Computed values

According to r²SCAN, melilite-type Sr2ZnGe2OS6 (remark: signs depend on the cell's orientation) has a r63 Pockels coefficient of 0.47 pm/V and a r41 Pockels coefficient of 0.42 pm/V.

At the r²SCAN level, Ca4Ti4GeSi3O20 (P1, triclinic) (remark: signs depend on the cell's orientation) shows a r43 Pockels coefficient of -0.35 pm/V, a r63 Pockels coefficient of -0.25 pm/V, a r23 Pockels coefficient of -0.12 pm/V, a r52 Pockels coefficient of 0.12 pm/V, a r53 Pockels coefficient of 0.11 pm/V and a r13 Pockels coefficient of -0.08 pm/V.

At the r²SCAN level, Ba3B2N4 (P212121) (remark: signs depend on the cell's orientation) shows a r52 Pockels coefficient of -0.83 pm/V, a r63 Pockels coefficient of -0.35 pm/V and a r41 Pockels coefficient of -0.17 pm/V.

At the r²SCAN level, Y2GeWO8 (I-4, tetragonal) (remark: signs depend on the cell's orientation) shows a r41 Pockels coefficient of -3.19 pm/V, a r63 Pockels coefficient of -2.72 pm/V, a r13 Pockels coefficient of -1.91 pm/V and a r51 Pockels coefficient of -1.09 pm/V.

According to r²SCAN, yttrium metaphosphate (YP3O9) (Cc, monoclinic) (remark: signs depend on the cell's orientation) has a r51 Pockels coefficient of 0.18 pm/V, a r53 Pockels coefficient of 0.17 pm/V, a r62 Pockels coefficient of 0.12 pm/V and a r31 Pockels coefficient of 0.01 pm/V.

At the r²SCAN level, LaYV2O8 (I-4m2, tetragonal) (remark: signs depend on the cell's orientation) shows a r13 Pockels coefficient of 0.74 pm/V and a r51 Pockels coefficient of 0.39 pm/V.

At the r²SCAN level, Cu2MgSiSe2S2 (C2) (remark: signs depend on the cell's orientation) shows a r22 Pockels coefficient of -0.21 pm/V and a r41 Pockels coefficient of -0.15 pm/V.

At the r²SCAN and r²SCAN+rVV10 level, Y2AgAuS4 (P-6m2, hexagonal) (remark: signs depend on the cell's orientation) shows a r22 Pockels coefficient of -0.01 pm/V.

At the r²SCAN level, indium monosulfide (InS) (R3m, rhombohedral) (remark: signs depend on the cell's orientation) shows a r33 Pockels coefficient of 20.1 pm/V, a r22 Pockels coefficient of -4.80 pm/V, a r51 Pockels coefficient of 2.88 pm/V and a r13 Pockels coefficient of -1.11 pm/V.

At the r²SCAN level, half-Heusler TiCoAs (F-43m) (remark: signs depend on the cell's orientation) shows a r41 Pockels coefficient of -1.13 pm/V.

At the r²SCAN level, IrSiS (P2_1, monoclinic) (remark: signs depend on the cell's orientation) shows a r41 Pockels coefficient of -0.07 pm/V and a r52 Pockels coefficient of 0.01 pm/V.

At the r²SCAN level, NaCaIrH6 (F-43m, cubic) (remark: signs depend on the cell's orientation) shows a r41 Pockels coefficient of 3.29 pm/V.

According to r²SCAN, Zr2TiSnO8 (P2, monoclinic) (remark: signs depend on the cell's orientation) has a r22 Pockels coefficient of -6.11 pm/V, a r43 Pockels coefficient of -3.04 pm/V, a r32 Pockels coefficient of -2.43 pm/V, a r61 Pockels coefficient of -2.13 pm/V, a r12 Pockels coefficient of -1.75 pm/V and a r41 Pockels coefficient of -0.45 pm/V.

At the r²SCAN level, HfTiO4 (P1) (remark: signs depend on the cell's orientation) shows a r62 Pockels coefficient of -0.39 pm/V, a r33 Pockels coefficient of -0.36 pm/V, a r51 Pockels coefficient of -0.30 pm/V, a r23 Pockels coefficient of 0.18 pm/V, a r52 Pockels coefficient of -0.11 pm/V and a r42 Pockels coefficient of -0.08 pm/V.

At the r²SCAN and r²SCAN+rVV10 level, Al4Sb3As (P-43m, cubic) (remark: signs depend on the cell's orientation) shows a r41 Pockels coefficient of 1.47 pm/V.

At the r²SCAN level, monoclinic gallium(III) selenide (remark: signs depend on the cell's orientation) shows a r13 Pockels coefficient of 2.20 pm/V, a r51 Pockels coefficient of 1.99 pm/V, a r31 Pockels coefficient of 0.32 pm/V and a r53 Pockels coefficient of -0.20 pm/V.